Calculations on mercury incorporated on the indium sublattice (next to 4 Sb) in In₂Ga₄PSb₅ [Pm] (1 in 4) with DFT-PBE yield a substitution energy of 0.59 eV.
With PBE+D3(BJ), we obtain for Ge substituting for P in wurtzite AlP [P63mc] (1 in 18) (remark: doubtful: it includes the strain energy of another functional's geometry) a substitution energy of 2.61 eV.
With DFT-PBE, we obtain for chlorine incorporated on the sulfur sublattice in β-Zr₂N₂S (1 in 6) (remark: doubtful: it includes the strain energy of another functional's geometry) a substitution energy of 0.40 eV.
With DFT (r2SCAN), we obtain for aluminum incorporated on the nickel sublattice in KNi₂Se₂ [I4/mmm] (1 in 10) a substitution energy of -1.11 eV.
With PBE+D4, we obtain for chlorine incorporated on the oxygen sublattice (4-fold site) in La₂O₃ [C2/m] (under -2.4% of biaxial strain in the (10-10) plane, 1 in 24) (remark: doubtful: it includes the strain energy of another functional's geometry) a substitution energy of 4.46 eV.
Calculations on S substituting for As in InAl3AsPSb2 [Pmm2] (1 in 4) with DFT-PBE yield a substitution energy of 0.36 eV.
With vdW-DF-cx, we obtain for bismuth incorporated on the germanium sublattice (site 5 of 5) in ordered Si₀.₅Ge₀.₅ [Cm] (1 in 15) (remark: doubtful: it includes the strain energy of another functional's geometry) a substitution energy of 1.65 eV.
With MACE-MPA-0+D3(BJ) (machine-learned potential), we obtain for sulfur incorporated on the chlorine sublattice in CdI2-type MgCl₂ (under +1% of biaxial strain in the (0001) plane, 1 in 36) a substitution energy of 2.55 eV.
With DFT (r2SCAN), we obtain for oxygen incorporated on the phosphorus sublattice (site 1 of 2) in Al₆P₅N [P31m] (1 in 15) a substitution energy of -1.96 eV.
Calculations on Al substituting for Si (next to 3 C) in Si3C [R3m] (1 in 21) with PET-OMAD-S (machine-learned potential) yield a substitution energy of -0.84 eV.
Calculations on tantalum incorporated on the zirconium sublattice in ZrPt₃Si₄ [Pm] (under -3% of biaxial strain in the (001) plane (on the ordered crystal's own axes), 1 in 4) with DFT-PBE (remark: doubtful: it includes the strain energy of another functional's geometry) yield a substitution energy of 0.16 eV.
Calculations on Pb substituting for In in half-Heusler LiInSn [F-43m] (1 in 8) with PET-OMAD-S (machine-learned potential) yield a substitution energy of 0.59 eV.